First-principles data

[r²SCAN+SOC] CrMn [Pm-3m, #221], 1 + 1 superlattice (remark: doubtful: the run may have ended in a false, metastable or unconverged electronic or spin state): magnetization M = 3.13 μB per atom